With r²SCAN on HSE06 geometries, we obtain for the Cl–Y complex (Cl<sub>O</sub>–Y<sub>Zr</sub>) in monoclinic zirconia (charge +1, spin 1/2, on the O site with 3 Zr at a mean 2.09 Å, about C1 symmetry, nucleus: O with 4 Zr at 2.17 to 2.28 Å, 2.82 Å from the atom with the most spin) (remark: this charge is never the stable one) a ¹⁷O NQCC of -0.95 MHz and a Voronoi spin population of the atom of 0.027 electrons.